paratellurite (TeO<sub>2</sub>), selenium-on-oxygen substitution (SeO), with the pure elements as reservoirs; HSE06 (remark: not converged with the cell's size; not checked against measurements); formation energy at the VBM for charge state +4: -2.02 eV
zeta-Nb<sub>2</sub>O<sub>5</sub>, cadmium-on-niobium substitution (CdNb), in the growth that favours it most, with chemical potentials relative to the elements of -2.15 eV for Cd and -7.36 eV for Nb; r²SCAN with HSE06 band edges (remark: not checked against measurements); formation energy at the VBM for charge state +3: 1.54 eV; formation energy at the VBM for charge state +2: 2.42 eV; formation energy at the VBM for charge state +1: 3.51 eV; formation energy at the VBM for charge state 0: 5.30 eV; formation energy at the VBM for charge state -1: 7.14 eV; formation energy at the VBM for charge state -2: 8.31 eV
GaAl<sub>3</sub>P<sub>4</sub> (space group P-43m), interstitial argon (Ar<sub>i</sub>), an ordered alloy, in the growth that favours it most, with chemical potentials relative to the elements of 0 eV for Ar; r²SCAN with HSE06 band edges (remark: a lower state may be missing; an unsure finite-size correction; not checked against measurements); formation energy at the VBM for charge state +3: 4.89 eV
rhombohedral Sb<sub>2</sub>Te<sub>3</sub>, bismuth-on-antimony substitution (BiSb), in the growth that favours it most, with chemical potentials relative to the elements of -0.34 eV for Bi and 0 eV for Sb; r²SCAN+rVV10 with HSE06 band edges (remark: an unsure finite-size correction; not checked against measurements); formation energy at the VBM for charge state 0: 0.02 eV; formation energy (E<sub>F</sub> = E<sub>g</sub>/2): 0.02 eV
alpha-GeSe (space group Pnma), interstitial H, with the pure elements as reservoirs; HSE06 (remark: not checked against measurements); formation energy at the VBM for charge state +1: -0.07 eV
antiferroelectric PbZrO<sub>3</sub>, chromium-on-zirconium substitution (CrZr), with the pure elements as reservoirs; HSE06 (remark: a hybrid suits this metal reservoir poorly; not checked against measurements); formation energy at the VBM for charge state -2: 9.93 eV; formation energy at the VBM for charge state -4: 17.32 eV
InAl3As4 (space group P-43m), Si on In's site, an ordered alloy, in the growth that favours it most, with chemical potentials relative to the elements of -0.16 eV for Si and -0.69 eV for In; r²SCAN with HSE06 band edges (remark: not checked against measurements); formation energy at the VBM for charge state +1: -0.74 eV; formation energy at the VBM for charge state -1: 3.37 eV; formation energy (E<sub>F</sub> = E<sub>g</sub>/2): 0.34 eV
MgAl<sub>2</sub>O<sub>4</sub> spinel, antimony-on-magnesium substitution (SbMg), with the pure elements as reservoirs; HSE06 (remark: not checked against measurements); formation energy at the VBM for charge state -1: 14.79 eV
As<sub>2</sub>Se<sub>3</sub> (space group C2/m), palladium-on-arsenic substitution (PdAs), on the 4i site with 3 Se neighbours at a mean 2.47 Å, in the growth that favours it most, with chemical potentials relative to the elements of -0.9 eV for Pd and -0.25 eV for As; r²SCAN+rVV10 with HSE06 band edges (remark: not checked against measurements); formation energy at the VBM for charge state +1: 0.72 eV; formation energy at the VBM for charge state -1: 1.50 eV; formation energy at the VBM for charge state -2: 2.05 eV; formation energy at the VBM for charge state -3: 2.69 eV; formation energy (E<sub>F</sub> = E<sub>g</sub>/2): 0.97 eV
HfZrO<sub>4</sub> (space group Cmmm), calcium-on-zirconium substitution (CaZr), in the growth that favours it most, with chemical potentials relative to the elements of -5.74 eV for Ca and -9.04 eV for Zr; r²SCAN with HSE06 band edges + a polaron self-interaction correction (remark: the host itself is unstable; the chemical potentials are unsure; not checked against measurements); formation energy at the VBM for charge state -1: 4.45 eV
Ga<sub>3</sub>AlP<sub>4</sub> (space group P-43m), selenium-on-phosphorus substitution (SeP), an ordered alloy, in the growth that favours it most, with chemical potentials relative to the elements of -1.38 eV for Se and -1.04 eV for P; r²SCAN with HSE06 band edges (remark: not checked against measurements); formation energy at the VBM for charge state +1: -0.81 eV; formation energy (E<sub>F</sub> = E<sub>g</sub>/2): 0.34 eV
cubic La<sub>2</sub>O<sub>3</sub>, palladium-on-lanthanum substitution (PdLa), on the 8a site with 6 O neighbours at a mean 2.45 Å, with the pure elements as reservoirs; HSE06 (remark: a hybrid suits this metal reservoir poorly; not checked against measurements); formation energy at the VBM for charge state -3: 17.30 eV
Al<sub>2</sub>SbAs (space group P-4m2), interstitial fluorine (F<sub>i</sub>), an ordered alloy, in the growth that favours it most, with chemical potentials relative to the elements of -5.06 eV for F; r²SCAN+rVV10 with HSE06 band edges (remark: not converged with the cell's size; a lower state may be missing; not checked against measurements); formation energy at the VBM for charge state 0: 1.94 eV
MgZnSe2 (space group P-4m2), Te on Se's site, an ordered alloy, in the growth that favours it most, with chemical potentials relative to the elements of 0 eV for Te and -0.59 eV for Se; r²SCAN+rVV10 with HSE06 band edges (remark: not checked against measurements); formation energy at the VBM for charge state +2: 0.39 eV; formation energy at the VBM for charge state 0: 0.28 eV; formation energy (E<sub>F</sub> = E<sub>g</sub>/2): 0.28 eV
rhombohedral LaAlO3 (space group R-3c), Ca on Al's site, in the growth that favours it most, with chemical potentials relative to the elements of -5.31 eV for Ca and -7.22 eV for Al; r²SCAN with HSE06 band edges + a polaron self-interaction correction (remark: not checked against measurements); formation energy at the VBM for charge state 0: 3.67 eV
InAl3P4 (space group P-43m), interstitial Mo, an ordered alloy, in the growth that favours it most, with chemical potentials relative to the elements of -0.66 eV for Mo; r²SCAN with HSE06 band edges (remark: a lower state may be missing; the defect may not keep this charge in a larger cell; an unsure finite-size correction; not checked against measurements); formation energy at the VBM for charge state +4: 2.65 eV
B1 PbSe, tantalum-on-lead substitution (TaPb), in the growth that favours it most, with chemical potentials relative to the elements of -0.4 eV for Ta and 0 eV for Pb; r²SCAN+rVV10 with HSE06 band edges + a hydrogenic model with r²SCAN's band mass (remark: not checked against measurements); formation energy at the VBM for charge state +2: 0.24 eV; formation energy at the VBM for charge state +1: 0.96 eV; formation energy at the VBM for charge state 0: 1.68 eV
cuprite (Cu<sub>2</sub>O), iridium-on-copper substitution (IrCu), in the growth that favours it most, with chemical potentials relative to the elements of 0 eV for Ir and 0 eV for Cu; r²SCAN with HSE06 band edges (remark: not checked against measurements); formation energy at the VBM for charge state +1: 1.30 eV; formation energy at the VBM for charge state 0: 2.19 eV; formation energy at the VBM for charge state -1: 3.84 eV; formation energy at the VBM for charge state -2: 5.75 eV; formation energy (E<sub>F</sub> = E<sub>g</sub>/2): 2.19 eV
rhombohedral BaTiO<sub>3</sub>, interstitial gold (Au<sub>i</sub>), in the growth that favours it most, with chemical potentials relative to the elements of 0 eV for Au; r²SCAN with HSE06 band edges (remark: a lower state may be missing; not checked against measurements); formation energy at the VBM for charge state +3: -0.26 eV; formation energy at the VBM for charge state +2: 2.24 eV; formation energy at the VBM for charge state +1: 4.28 eV; formation energy (E<sub>F</sub> = E<sub>g</sub>/2): 5.67 eV
B3 AlSb, gadolinium-on-aluminum substitution (GdAl), in the growth that favours it most, with chemical potentials relative to the elements of -2.35 eV for Gd and 0 eV for Al; r²SCAN+rVV10 with HSE06 band edges (remark: the guest's 4f shell is frozen; not checked against measurements); formation energy at the VBM for charge state 0: 2.34 eV; formation energy at the VBM for charge state -1: 4.08 eV
Si2CN4 (space group Aea2), Mo on C's site, with chemical potentials relative to the elements of -1.71 eV for Mo and 0 eV for C; r²SCAN with HSE06 band edges (remark: the host itself is unstable; the chemical potentials are unsure; not converged with the cell's size; not checked against measurements); formation energy at the VBM for charge state +2: 0.60 eV; formation energy at the VBM for charge state +1: 2.19 eV; formation energy at the VBM for charge state 0: 4.90 eV; formation energy at the VBM for charge state -1: 7.89 eV; formation energy at the VBM for charge state -2: 11.99 eV; formation energy (E<sub>F</sub> = E<sub>g</sub>/2): 4.90 eV
cristobalite-like GeSe2 (space group I-42d), erbium substituting for germanium, μ_Er = 0 eV and μ_Ge = 0 eV, referenced to the elements; r²SCAN+rVV10 with HSE06 band edges (remark: not converged with the cell's size; the guest's 4f shell is frozen; not checked against measurements); formation energy at the VBM for charge state +1: -2.69 eV; formation energy at the VBM for charge state -1: -1.61 eV; formation energy (E<sub>F</sub> = E<sub>g</sub>/2): -2.80 eV
macedonite (PbTiO<sub>3</sub>), scandium-on-titanium substitution (ScTi), in the growth that favours it most, with chemical potentials relative to the elements of -8.01 eV for Sc and -8.05 eV for Ti; r²SCAN with HSE06 band edges (remark: not checked against measurements); formation energy at the VBM for charge state -1: 1.43 eV; formation energy (E<sub>F</sub> = E<sub>g</sub>/2): -0.10 eV
trigonal YOF, bromine-on-fluorine substitution (BrF), in the growth that favours it most, with chemical potentials relative to the elements of -3.09 eV for Br and -6.04 eV for F; r²SCAN with HSE06 band edges (remark: not checked against measurements); formation energy at the VBM for charge state +2: 1.12 eV; formation energy at the VBM for charge state 0: 3.21 eV; formation energy (E<sub>F</sub> = E<sub>g</sub>/2): 3.21 eV
CaF<sub>2</sub> (space group Fm-3m), beryllium-on-calcium substitution (BeCa), in the growth that favours it most, with chemical potentials relative to the elements of -8.53 eV for Be and -10.54 eV for Ca; r²SCAN with HSE06 band edges (remark: not checked against measurements); formation energy at the VBM for charge state 0: 1.93 eV; formation energy at the VBM for charge state -1: 11.18 eV; formation energy at the VBM for charge state -2: 19.88 eV; formation energy (E<sub>F</sub> = E<sub>g</sub>/2): 1.93 eV
MgZnO<sub>2</sub> (space group Pmc2<sub>1</sub>), interstitial silver (Ag<sub>i</sub>), an ordered alloy, in the growth that favours it most, with chemical potentials relative to the elements of 0 eV for Ag; r²SCAN with HSE06 band edges (remark: a lower state may be missing; not checked against measurements); formation energy at the VBM for charge state +1: 1.28 eV; formation energy at the VBM for charge state -1: 9.53 eV; formation energy (E<sub>F</sub> = E<sub>g</sub>/2): 3.21 eV
MgZn<sub>7</sub>Se<sub>8</sub> (space group F-43m), lithium-on-zinc substitution (LiZn), an ordered alloy, on the 4b site with 4 Se neighbours at a mean 2.47 Å, in the growth that favours it most, with chemical potentials relative to the elements of -2.13 eV for Li and -1.67 eV for Zn; r²SCAN with HSE06 band edges (remark: not checked against measurements); formation energy at the VBM for charge state +1: 1.23 eV; formation energy at the VBM for charge state -1: 1.28 eV; formation energy (E<sub>F</sub> = E<sub>g</sub>/2): 0.04 eV
HfO2 (space group P42/nmc), Cd on Hf's site, in the growth that favours it most, with chemical potentials relative to the elements of -1.47 eV for Cd and -9.07 eV for Hf; r²SCAN with HSE06 band edges (remark: not checked against measurements); formation energy at the VBM for charge state 0: 2.97 eV; formation energy at the VBM for charge state -1: 4.89 eV; formation energy at the VBM for charge state -2: 5.82 eV
orthorhombic Sb<sub>2</sub>Se<sub>3</sub> (space group Pnma), interstitial oxygen (O<sub>i</sub>), in the growth that favours it most, with chemical potentials relative to the elements of -2 eV for O; r²SCAN+rVV10 with HSE06 band edges (remark: a lower state may be missing; not checked against measurements); formation energy at the VBM for charge state +2: 0.82 eV; formation energy at the VBM for charge state +1: 1.36 eV; formation energy at the VBM for charge state 0: 1.46 eV; formation energy at the VBM for charge state -1: 2.30 eV; formation energy at the VBM for charge state -2: 2.37 eV; formation energy (E<sub>F</sub> = E<sub>g</sub>/2): 0.95 eV
stibnite Sb<sub>2</sub>S<sub>3</sub>, interstitial palladium (Pd<sub>i</sub>), in the growth that favours it most, with chemical potentials relative to the elements of -0.71 eV for Pd; r²SCAN+rVV10 with HSE06 band edges (remark: a lower state may be missing; not checked against measurements); formation energy at the VBM for charge state +4: -1.02 eV; formation energy at the VBM for charge state +3: -0.62 eV; formation energy at the VBM for charge state +2: -0.25 eV; formation energy at the VBM for charge state +1: 0.45 eV; formation energy at the VBM for charge state 0: 1.11 eV; formation energy at the VBM for charge state -1: 2.55 eV
rocksalt PbS, hafnium-on-lead substitution (HfPb), in the growth that favours it most, with chemical potentials relative to the elements of -2.83 eV for Hf and 0 eV for Pb; r²SCAN+rVV10 with HSE06 band edges (remark: not checked against measurements); formation energy at the VBM for charge state +2: -0.96 eV; formation energy (E<sub>F</sub> = E<sub>g</sub>/2): -0.15 eV
Al<sub>7</sub>BN<sub>8</sub> (space group Cm), potassium-on-boron substitution (KB), an ordered alloy, in the growth that favours it most, with chemical potentials relative to the elements of 0 eV for K and -1.72 eV for B; r²SCAN with HSE06 band edges + a polaron self-interaction correction (remark: the host itself is unstable; the chemical potentials are unsure; not checked against measurements); formation energy at the VBM for charge state -1: 4.92 eV